Computed values

PBEsol on HSE06 geometries predicts that Ni on Zr's site in monoclinic ZrO2 (space group P21/c) (charge -1, spin 1/2, about C1 symmetry, nucleus: Zr with 7 O at 2.05 to 2.30 Å, 3.8 Å from the atom with the most spin) (remark: hardly checked against measurements for such a metal; the isotropic part lacks core polarization) has a Zr-91 spin-dipolar hyperfine constant A_dip (A∥ = A_iso + 2A_dip) of 0.25 MHz.